Computed values

## monolayer InSe on CoSi2(111)
r2SCAN+rVV10 results
unrelaxed work of separation: 0.326 J/m²
spacing: 3.02 Å
work function of the contact: 5.11 eV
change of vacuum level on adding the sheet: -0.373 eV

## monolayer SnSe2 on Ti(10-10)
r2SCAN+rVV10 results
remark: the sheet didn't stay whole
unrelaxed work of separation: 7.14 J/m²
spacing: 1.28 Å
work function of the contact: 4.02 eV
change of vacuum level on adding the sheet: 1.54 eV

## 1L HfS$_{2}$ on a CoSi$_{2}$(111) electrode
r2SCAN+rVV10 results
unrelaxed work of separation: 0.455 J/m²
spacing: 2.63 Å
work function of the contact: 5.14 eV
change of vacuum level on adding the sheet: -0.0328 eV

## monolayer GaTe on Pt(110)
r2SCAN+rVV10 results
unrelaxed work of separation: 1.45 J/m²
spacing: 2.31 Å
work function of the contact: 5.29 eV
change of vacuum level on adding the sheet: -0.890 eV

## monolayer GaTe on 1T-TaSe2
r2SCAN+rVV10 results
unrelaxed work of separation: 0.248 J/m²
spacing: 3.58 Å
work function of the contact: 4.83 eV
change of vacuum level on adding the sheet: -0.138 eV

## 1L InSe on a ZrSiTe electrode
r2SCAN+rVV10 results
unrelaxed work of separation: 0.236 J/m²
spacing: 3.56 Å
work function of the contact: 4.92 eV
change of vacuum level on adding the sheet: 0.00599 eV

## 1L PtS$_{2}$ on a Mo(100) electrode
r2SCAN+rVV10 results
remark: the sheet didn't stay whole
unrelaxed work of separation: 3.94 J/m²
spacing: 1.88 Å
work function of the contact: 3.92 eV
change of vacuum level on adding the sheet: 1.63 eV

## 1L ZrS$_{3}$ on a VSe$_{2}$ electrode
r2SCAN+rVV10 results
unrelaxed work of separation: 0.285 J/m²
spacing: 3.38 Å
work function of the contact: 5.21 eV
change of vacuum level on adding the sheet: -0.0900 eV